Calculated properties

| Crystal | Space group | System | Method | Remark | Result |
|---|---|---|---|---|---|
| amorphous In-Ga-Zn oxide (In:Ga:Zn = 1:1:2) | - | Zn atom (neighbours O at 1.93, 1.93 and 2.06 Å; H at 1.71 Å; nearest metal Zn at 2.97 Å; 1.71 Å from the defect) at interstitial H (charge -1; as H on metal; nearest metals Zn at 1.7 Å, In at 1.9 Å, Zn at 3.2 Å, Ga at 3.3 Å and Ga at 3.3 Å) | r2SCAN ΔSCF | not checked against measurements; a learned potential made the glass; usually not the lowest form at this charge; without the cell's charged background, about 0.2 eV higher per unit of positive charge | core-level Zn 2p binding-energy shift (relative to its element's mean in the defect-free film) -0.07 eV |
| InGaZnO4 | P2/m, #10 | platinum at the gallium position (Pt_Ga), Ga and Zn ordered in rows, charge -1, atom: Zn with 5 O at 1.89 to 2.45 Å, 3.7 Å from the defect | r2SCAN ΔSCF | such values missed their lab check, which had only other elements | core-level Zn 2p binding-energy shift (relative to the perfect crystal) -0.61 eV; initial-state part of the Zn 2p shift (relative to the perfect crystal) -0.55 eV; final-state (screening) part of the Zn 2p shift (relative to the perfect crystal) -0.06 eV |
| amorphous Ga-Zn-O with Ga:Zn = 5:1 | - | Zn atom (neighbours O at 2.02, 2.14, 2.19 and 2.29 Å; H at 1.64 Å; nearest metal Ga at 2.91 Å; 1.64 Å from the defect) at an O vacancy holding one H (charge -1; as H on metal; the missing O was bonded to 2 Ga and 1 Zn; nearest metals Ga at 1.2 Å, Ga at 1.8 Å, Zn at 2.5 Å, Ga at 3.3 Å and Ga at 3.3 Å) | r2SCAN ΔSCF | not checked against measurements; a learned potential made the glass; metals trap two of the electrons, and in HSE06 such forms are almost never as stable as charge +1; without the cell's charged background, about 0.2 eV higher per unit of positive charge | core-level Zn 2p binding-energy shift (relative to its element's mean in the defect-free film) 0.18 eV |
| amorphous In-Zn-O with In:Zn = 1:2 | - | Zn atom (neighbours O at 1.89, 1.93 and 1.97 Å; nearest metal Zn at 2.81 Å; 2.72 Å from the defect) at an O vacancy (charge +2; the missing O was bonded to 1 In and 3 Zn; nearest metals Zn at 2.0 Å, Zn at 2.2 Å, In at 2.4 Å, Zn at 2.7 Å and Zn at 3.3 Å) | LAK ΔSCF on r2SCAN geometries | not checked against measurements; a learned potential made the glass; includes a lasting rearrangement of the glass; without the cell's charged background, about 0.2 eV higher per unit of positive charge | core-level Zn 2p binding-energy shift (relative to its element's mean in the defect-free film) 0.73 eV |
| amorphous In-Zn oxide (In:Zn = 1:3) | - | Zn atom (neighbours O at 1.93, 1.95 and 2.00 Å; H at 1.69 Å; nearest metal Zn at 2.85 Å; 1.69 Å from the defect) at an O vacancy holding one H (charge +1; as H on metal; the missing O was bonded to 2 In and 2 Zn; nearest metals Zn at 1.8 Å, In at 2.2 Å, In at 2.4 Å, Zn at 2.6 Å and Zn at 3.0 Å) | LAK ΔSCF on r2SCAN geometries | not checked against measurements; a learned potential made the glass; without the cell's charged background, about 0.2 eV higher per unit of positive charge | core-level Zn 2p binding-energy shift (relative to its element's mean in the defect-free film) 0.28 eV |
| amorphous 2:1:1 indium-gallium-zinc oxide | - | Zn atom (neighbours O at 1.91, 1.92, 1.94 and 2.04 Å; nearest metal Zn at 2.86 Å; 2.08 Å from the defect) at an O vacancy (charge +2; the missing O was bonded to 3 In and 1 Zn; nearest metals Zn at 2.1 Å, In at 2.2 Å, In at 2.8 Å, In at 2.9 Å and Ga at 3.1 Å) | LAK ΔSCF on r2SCAN geometries | not checked against measurements; a learned potential made the glass; includes a lasting rearrangement of the glass; without the cell's charged background, about 0.2 eV higher per unit of positive charge | core-level Zn 2p binding-energy shift (relative to its element's mean in the defect-free film) 0.43 eV |
| amorphous 3:1:2 indium-gallium-zinc oxide | - | Zn atom (neighbours O at 1.93, 1.93, 2.05 and 2.15 Å; nearest metal In at 3.10 Å), quenched sample no. 3, free of defects | HSE06 ΔSCF on r2SCAN geometries | not checked against measurements; a learned potential made the glass | core-level Zn 2p binding-energy shift (relative to its element's mean in the defect-free film) 0.18 eV |
| amorphous Ga-Zn oxide (Ga:Zn = 2:1) | - | Zn atom (neighbours O at 1.92, 1.95, 2.07 and 2.09 Å; nearest metal Ga at 2.83 Å), defect-free, quenched sample 1 | r2SCAN ΔSCF | not checked against measurements; a learned potential made the glass | core-level Zn 2p binding-energy shift (relative to its element's mean in the defect-free film) 0.11 eV |
| amorphous In-Ga-Zn oxide (In:Ga:Zn = 4:2:3) | - | Zn atom (neighbours O at 1.99, 2.00 and 2.02 Å; H at 1.57 Å; nearest metal In at 3.06 Å; 1.57 Å from the defect) at interstitial H (charge -1; as H on metal; nearest metals Zn at 1.6 Å, In at 2.1 Å, In at 2.9 Å, In at 3.0 Å and In at 3.1 Å) | LAK ΔSCF on r2SCAN geometries | not checked against measurements; a learned potential made the glass; usually not the lowest form at this charge; without the cell's charged background, about 0.2 eV higher per unit of positive charge | core-level Zn 2p binding-energy shift (relative to its element's mean in the defect-free film) 0.10 eV |
| amorphous 1:3:6 indium-gallium-zinc oxide | - | Zn atom (neighbours O at 1.92, 1.97 and 1.99 Å; H at 1.79 Å; nearest metal Zn at 2.88 Å; 1.79 Å from the defect) at an O vacancy holding one H (charge +1; as H on metal; the missing O was bonded to 1 In and 2 Zn; nearest metals Zn at 1.9 Å, In at 2.1 Å, Zn at 2.4 Å, Zn at 3.0 Å and Zn at 3.0 Å) | HSE06 ΔSCF on r2SCAN geometries | not checked against measurements; a learned potential made the glass; without the cell's charged background, about 0.2 eV higher per unit of positive charge | core-level Zn 2p binding-energy shift (relative to its element's mean in the defect-free film) 0.52 eV |
| amorphous Ga-Zn-O with Ga:Zn = 1:1 | - | Zn atom (neighbours O at 1.88, 1.89 and 1.96 Å; nearest metal Ga at 2.89 Å; 3.06 Å from the defect) at an O vacancy (charge +2; the missing O was bonded to 2 Ga and 2 Zn; nearest metals Ga at 2.5 Å, Zn at 2.6 Å, Zn at 3.0 Å, Ga at 3.1 Å and Zn at 3.1 Å) | r2SCAN ΔSCF | not checked against measurements; a learned potential made the glass; without the cell's charged background, about 0.2 eV higher per unit of positive charge | core-level Zn 2p binding-energy shift (relative to its element's mean in the defect-free film) 1.19 eV |
| amorphous 1:1:4 indium-gallium-zinc oxide | - | Zn atom (neighbours O at 1.92, 1.96 and 1.98 Å; H at 1.68 Å; nearest metal Zn at 2.89 Å; 1.68 Å from the defect) at an O vacancy holding one H (charge -1; as H on metal; the missing O was bonded to 1 In and 2 Zn; nearest metals Zn at 1.9 Å, Zn at 1.9 Å, In at 2.5 Å, Zn at 3.0 Å and Ga at 3.1 Å) | LAK ΔSCF on r2SCAN geometries | not checked against measurements; a learned potential made the glass; metals trap two of the electrons, and in HSE06 such forms are almost never as stable as charge +1; includes a lasting rearrangement of the glass; without the cell's charged background, about 0.2 eV higher per unit of positive charge | core-level Zn 2p binding-energy shift (relative to its element's mean in the defect-free film) 0.08 eV |
| ZnO | - | hydrogen-lithium pair (H_i–Li_Zn), charge 0, atom: Zn with 4 O at 1.96 to 2.00 Å and 1 Li at 2.61 Å, 2.6 Å from the defect | r2SCAN ΔSCF | such values missed their lab check, which had only other elements | core-level Zn 2p binding-energy shift (relative to the perfect crystal) -0.02 eV; initial-state part of the Zn 2p shift (relative to the perfect crystal) 0.01 eV; final-state (screening) part of the Zn 2p shift (relative to the perfect crystal) -0.03 eV |
| amorphous HfO2 on amorphous InGaZn4O7 | - | Zn atom (bonded to 4 O at 1.97 to 2.07 Å; 6.1 Å into the amorphous InGaZn4O7 from the interface) in a stack | PBEsol ΔSCF on HSE06 geometries | atoms' shifts narrowly missed their lab check; one small model of the interface | core-level Zn 2p binding-energy shift (relative to the mean line inside the amorphous InGaZn4O7) 0.30 eV; initial-state part of the Zn 2p shift (relative to the mean line inside the amorphous InGaZn4O7) 0.21 eV; final-state (screening) part of the Zn 2p shift (relative to the mean line inside the amorphous InGaZn4O7) 0.09 eV |
| amorphous 5:1:3 indium-gallium-zinc oxide | - | Zn atom (neighbours O at 1.98, 1.99 and 1.99 Å; H at 1.63 Å; nearest metal Zn at 2.86 Å; 1.63 Å from the defect) at interstitial H (charge -1; as H on metal; nearest metals Zn at 1.6 Å, Zn at 1.7 Å, Zn at 2.9 Å, In at 2.9 Å and Ga at 3.0 Å) | HSE06 ΔSCF on r2SCAN geometries | not checked against measurements; a learned potential made the glass; usually not the lowest form at this charge; without the cell's charged background, about 0.2 eV higher per unit of positive charge | core-level Zn 2p binding-energy shift (relative to its element's mean in the defect-free film) -0.16 eV |
| amorphous Ga-Zn-O with Ga:Zn = 1:5 | - | Zn atom (with a share of the trapped electrons; neighbours O at 1.95, 2.09 and 2.10 Å; nearest metal Zn at 2.46 Å; 3.05 Å from the defect) at interstitial H (charge -1; as a hydroxyl; nearest metals Zn at 2.5 Å, Zn at 2.6 Å, Zn at 2.7 Å, Zn at 3.0 Å and Zn at 3.0 Å) | HSE06 ΔSCF on r2SCAN geometries | not checked against measurements; a learned potential made the glass; it may ionize in a larger cell; metals trap two of the electrons, and in HSE06 such forms are almost never as stable as charge +1; without the cell's charged background, about 0.2 eV higher per unit of positive charge | core-level Zn 2p binding-energy shift (relative to its element's mean in the defect-free film) -1.08 eV |